| formula | space group | system | functional | result |
|---|---|---|---|---|
| Ti₂CN (10-11) surface | R-3m | terminated by a half layer of N over Ti | DFT (r2SCAN) | out-of-plane displacement of outer nitrogen atoms (positive away from the slab centre) -0.16 Å |
| Na2SnO3 | C2/c | (13-3) surface, ending in O over Na2SnO | DFT (r2SCAN) | out-of-plane displacement of outer oxygen atoms (positive away from the slab centre) 0.02 Å |
| C₁₃H₁₄Cl₂N₂Pb (011) surface | P2₁/m | terminated by Cl over PbH, H, C, CH, H, NCl, C₂N and CH | r²SCAN+rVV10 | out-of-plane displacement of outer chlorine atoms (positive away from the slab centre) -0.45 Å |
| SrNi₂Sb₂ (101) surface | I4/mmm | terminated by Sb over Ni | DFT (r2SCAN) | out-of-plane displacement of outer antimony atoms (positive away from the slab centre) 0.20 Å |
| BaCu₂Ge₂O₇ (100) surface | Pnma | terminated by O over BaGe₂, 2 O and 4 O | DFT (r2SCAN) | out-of-plane displacement of outer oxygen atoms (positive away from the slab centre) -0.18 Å |
| FeNi2 | C2/m | (100) surface, ending in FeNi over 2 Ni | DFT (r2SCAN) | out-of-plane displacement of outer iron atoms (positive away from the slab centre) -0.09 Å; out-of-plane displacement of outer nickel atoms (positive away from the slab centre) -0.14 Å |
| GeS | P4/nmm | (101) surface, ending in S over Ge | r²SCAN+rVV10 | out-of-plane displacement of outer sulfur atoms (positive away from the slab centre) 0.26 Å |
| Ta7Mo | C2/m | (010) surface, ending in Ta7Mo over Ta7Mo | DFT (r2SCAN) | out-of-plane displacement of outer tantalum atoms (positive away from the slab centre) -0.10 Å; out-of-plane displacement of outer molybdenum atoms (positive away from the slab centre) -0.16 Å |